DFT results

MACE-MPA-0 (machine-learned potential) run on NaRbLa2O4 (P-6m2) finished: atomic volume = 18.6 Å³/atom
PBEsol run on NaCu2VS4 (P-42m) finished: atomic volume = 24.0 Å³/atom
PBEsol run on SrLa2Ni3Ag3 (P-62m) finished: atomic volume = 21.5 Å³/atom
PBEsol run on Mo3AsP2 (R32), R32 order with 58% unlike pairs finished: atomic volume = 14.7 Å³/atom